DFT results

| formula | space group | functional | DOS within ~0.2 eV of EF [states/eV per atom] |
|---|---|---|---|
| orthorhombic CTeW | No. 36 | DFT-PBEsol | 0.484 |